Simulation summary

r2SCAN gives CCOC (I4/mmm) a mean phonon frequency ⟨ω⟩ for Ca atoms of 181 cm^-1, a mean phonon frequency ⟨ω⟩ for Cu atoms of 229 cm^-1, a mean phonon frequency ⟨ω⟩ for O atoms of 374 cm^-1 and a mean phonon frequency ⟨ω⟩ for Cl atoms of 154 cm^-1.
HSE06 + spin-orbit coupling predicts that SrCaZnSbP (Cmc21) has a thermopower S (undoped, a direction, 300 K) of 696 μV/K, a thermopower S (undoped, a direction, 600 K) of 370 μV/K, a thermopower S (undoped, a direction, 900 K) of 263 μV/K, a S_b (undoped, 300 K) of 442 μV/K, a S_b (undoped, 600 K) of 326 μV/K and a S_b (undoped, 900 K) of 264 μV/K.